Simulation summary

monocation [RuBr(H2O)5]⁺ in water solution, octahedral, singlet | ωB97M-V/SMD//B3LYP-D4 with no outer waters | intrinsic atomic orbital (IAO) charge of the Ru atom 0.84 e | IAO-derived charge of ligand Br -0.65 e | mean net charge per inner-sphere water molecule in the intrinsic atomic orbital basis 0.16 e | most positive IAO partial charge among the hydrogen atoms 0.435 e
aqueous species [Ru(NH3)6(H2O)]^4+, capped trigonal prismatic, singlet | ωB97M-V/SMD//B3LYP-D4 with no outer waters | intrinsic atomic orbital (IAO) charge of the Ru atom 1.35 e | average intrinsic atomic orbital (IAO) charge per ammonia ligand 0.40 e | OH2 ligand group charge from intrinsic atomic orbital analysis 0.26 e | most positive IAO partial charge among the hydrogen atoms 0.461 e